DFT results

Compound; Case; Theory; Remark; Surface reaction barrier from the adsorbed reactant, E_act [eV]; Transition-state energy relative to the separated reactants [eV]; Ea,rev (from adsorbed products) [eV]; Overall energy barrier including desorption (largest rise from any state to a later one) [eV]
α-cristobalite SiO2(101) with 4.9 single silanols per nm²; "reaction O-Mn(EtCp)* + H2 → O-MnH* + EtCpH (co-reactant's ligand exchange; following O-H* + Mn(EtCp)2 → O-Mn(EtCp)* + EtCpH; the grafted Mn is bonded to one O and one OH of the surface), 1.63 nm² cell"; r2SCAN+rVV10; this method missed its lab check on barriers; 1.05; 0.98; 0.59; 1.36